Within DFT (PBE), a neutral vacant Ru site in FeSi-type RuSi (32-atom host supercell, Si-rich regime) (remark: doubtful: it includes the strain energy of another functional's geometry) is found to have a formation energy E$_f$ of 0.06 eV.

A neutral Nb vacancy in ZrNb2TaSi8 [C222] (36-atom cell, from the pure elements) was studied in rev-vdW-DF2 (remark: doubtful: it includes the strain energy of another functional's geometry), where its formation energy E$_f$ equals 3.68 eV.

A neutral Cd vacancy in zinc-blende CdTe [F-43m] (32-atom cell, Cd-rich) was studied in DFT-LDA (remark: doubtful), where its formation energy E$_f$ equals 2.14 eV.

Within PET-OMat-S (machine-learned potential), a neutral Nb-on-Ta antisite defect in ordered Ta$_{0.25}$Nb$_{0.75}$N [Pmm2] (32-atom supercell, elemental reference states) is found to have a formation energy E$_f$ of 0.08 eV.

Measurements on Ti (P63/mmc) find a vacancy formation energy of 1.27 eV. Within DFT (PBEsol), a neutral vacancy in alpha-Ti [P6$_3$/mmc] (36-atom supercell, elemental reference states) is found to have a formation energy E$_f$ of 2.15 eV.

A neutral vacant N site in AlN ((0001) biaxial strain ε = +1%, 36-atom cell, Al-rich limit) was studied in AM05 (remark: doubtful: it includes the strain energy of another functional's geometry), where its formation energy E$_f$ equals 3.15 eV.

A neutral vacant O site (6-fold site) in Sr$_2$RuNbO$_6$ [I4/m] (30-atom supercell, elemental reference states) was studied in MACE-MPA-0 (machine-learned potential), where its formation energy E$_f$ equals 4.56 eV.

Within DFT (PBE), a neutral vacant O site in ordered Mg$_{0.5}$Zn$_{0.5}$O [R$\bar{3}$m] (28-atom supercell, elemental reference states) is found to have a formation energy E$_f$ of 4.86 eV.

A neutral vacant Sb site (site 2 of 3) in BiSb$_3$Te$_6$ [Cm] (30-atom supercell, elemental reference states) was studied in PBEsol+D3 (remark: doubtful: it includes the strain energy of another functional's geometry), where its formation energy E$_f$ equals 1.95 eV.

Within DFT (PBE), a neutral vacant Mg site in C15 MgZn$_2$ [Fd$\bar{3}$m] (24-atom host supercell, Mg-rich regime) (remark: doubtful) is found to have a formation energy E$_f$ of 0.95 eV.

Within DFT (PBE), a neutral In-on-Mn antisite defect in InMnO$_3$ [P6$_3$/mmc] (30-atom supercell, elemental reference states) (remark: not the ground state; doubtful: it includes the strain energy of another functional's geometry) is found to have a formation energy E$_f$ of 1.41 eV.

A neutral As-on-Ga antisite in CuPt-ordered InGaAs2 [R3m] (28-atom cell, from the pure elements) was studied in PBE+D3 (remark: doubtful: it includes the strain energy of another functional's geometry), where its formation energy E$_f$ equals 1.52 eV.

Within SCAN, a neutral Al-on-Cu antisite defect in RuCu$_2$Al$_6$ [P$\bar{3}$m1] (36-atom supercell, elemental reference states) (remark: doubtful: it includes the strain energy of another functional's geometry) is found to have a formation energy E$_f$ of 0.96 eV.

Within r2SCAN meta-GGA, a neutral vacant Ti site in TiCoSi [P31m] (27-atom supercell, elemental reference states) is found to have a formation energy E$_f$ of 3.27 eV.

Within DFT (PBEsol), a neutral Mg-on-Zn antisite in MgZn4O5 [I-4] (30-atom cell, from the pure elements) is found to have a formation energy E$_f$ of -2.42 eV.

Within DFT (PBE), a neutral vacant As site (site 2 of 5) in Al$_6$As$_5$Sb [P3m1] (36-atom supercell, elemental reference states) is found to have a formation energy E$_f$ of 3.55 eV.

Within PET-OMat-S (machine-learned potential), a neutral Ge interstitial in SnSi$_5$Ge$_5$C [Pm] (24-atom supercell, elemental reference states) is found to have a formation energy E$_f$ of 0.87 eV.

A neutral S vacancy (site 2 of 2) in Sn2S3Se [Ima2] (24-atom cell, from the pure elements) was studied in DFT (PBE), where its formation energy E$_f$ equals 1.22 eV.

A neutral Hf-on-vanadium antisite defect in HfVH$_4$ [R$\bar{3}$m] (24-atom supercell, elemental reference states) was studied in MACE-MPA-0 (machine-learned potential), where its formation energy E$_f$ equals -0.95 eV.

A neutral Y-on-Ta antisite in M'-YTaO4 [P2/c] (24-atom cell, from the pure elements) was studied in RPBE (remark: doubtful: it includes the strain energy of another functional's geometry), where its formation energy E$_f$ equals 4.22 eV.

A neutral C interstitial in HfTaNbC3 [I4mm] (30-atom cell, from the pure elements) was studied in r2SCAN meta-GGA, where its formation energy E$_f$ equals 4.49 eV.

Within PBE+D3(BJ), a neutral As vacancy in Ga2AlP2As [P3m1] (24-atom cell, from the pure elements) is found to have a formation energy E$_f$ of 3.00 eV.

Within SevenNet-0 (machine-learned potential), a neutral vacant Se site (site 3 of 3) in HfZrSe$_3$Te [P3m1] (24-atom supercell, elemental reference states) (remark: doubtful: it includes the strain energy of another functional's geometry) is found to have a formation energy E$_f$ of 2.55 eV.

Within MACE-MPA-0 (machine-learned potential), a neutral Sc-on-Ta antisite defect in ScTaB$_4$ [Pmmm] (24-atom supercell at -1.5% equibiaxial strain in (001) ({10-10} in the parent's Miller-Bravais indices), pure elements as reservoirs) is found to have a formation energy E$_f$ of -0.11 eV.

Within MACE-MPA-0+D3(BJ) (machine-learned potential), a neutral vacant Al site (site 2 of 3) in InAl$_5$Sb$_6$ [C222] (24-atom supercell, elemental reference states) is found to have a formation energy E$_f$ of 1.50 eV.

Within MACE-MPA-0 (machine-learned potential), a neutral Al-on-Ga antisite (site 1 of 3) in Ga3AlO6 [Cm] (30-atom cell, from the pure elements) is found to have a formation energy E$_f$ of -2.84 eV.

Within r2SCAN meta-GGA, a neutral O interstitial defect in Se [P3$_1$21] (27-atom supercell, elemental reference states) (remark: doubtful: it includes the strain energy of another functional's geometry) is found to have a formation energy E$_f$ of 0.45 eV.

A neutral C-on-Si antisite (site 4 of 5) in SnSi5C6 [P3m1] (36-atom cell, from the pure elements) was studied in SevenNet-l3i5 (machine-learned potential), where its formation energy E$_f$ equals 3.81 eV.

A neutral Li interstitial defect in ScInAl$_2$N$_4$ [Pm] (32-atom supercell, elemental reference states) was studied in PET-OMat-S (machine-learned potential), where its formation energy E$_f$ equals 0.59 eV.

A neutral Ti-on-Hf antisite defect in HfTi$_2$N$_3$ [P$\bar{3}$m1] (24-atom supercell, elemental reference states) was studied in PET-OMAD-S (machine-learned potential), where its formation energy E$_f$ equals -0.07 eV.

Within DFT (PBE), a neutral vacant Ni site (site 4 of 4) in Fe$_2$CoNi$_5$ [Pmmm] (32-atom supercell, elemental reference states) is found to have a formation energy E$_f$ of 1.92 eV.

Within PET-OMAD-S (machine-learned potential), a neutral As-on-Al antisite defect in ordered AlP$_{0.5}$As$_{0.5}$ [P$\bar{4}$m2] (32-atom supercell, elemental reference states) is found to have a formation energy E$_f$ of 2.23 eV.